initially bare rutile TiO2(110), after replacing 1.7 O per nm² by S, reaction O(surface) + 1/2 S2(g) → S(surface) + 1/2 O2(g), 1.15 nm² cell; r2SCAN+rVV10 (remark: not checked against measurements; sensitive to the slab's thickness); mean ΔE_rxn from zero up to this coverage 2.35 eV
N adsorbed on clean W(110), coverage 14.2 nm⁻², reaction NH3(g) → N(surface) + 3/2 H2(g), 0.85 nm² cell; RPBE//r2SCAN+rVV10 (remark: r2SCAN+rVV10 missed its lab check; a rebuilt layer, which a real surface needn't reach); mean ΔE_rxn from zero up to this coverage -0.12 eV
GaN(0001) (0.75 ML NH2 and 0.25 ML NH3 filling the Ga top sites) + 7.6 HCl adsorbed per nm², reaction HCl(g) → HCl(surface, split or whole), 1.05 nm² cell; RPBE//r2SCAN+rVV10 (remark: not checked against measurements; a rebuilt layer, which a real surface needn't reach; the polar slab has an unscreened field); mean ΔE_rxn from zero up to this coverage -1.05 eV; mean differential reaction energy over the coverage step from 5.7 per nm² to this coverage -0.74 eV
C54-TiSi2(001), restructured from the clean surface, after adsorbing 11.5 S per nm², reaction H2S(g) → S(surface) + H2(g), 1.57 nm² cell; RPBE//r2SCAN+rVV10 (remark: not checked against measurements; a rebuilt layer, which a real surface needn't reach); mean ΔE_rxn from zero up to this coverage -0.89 eV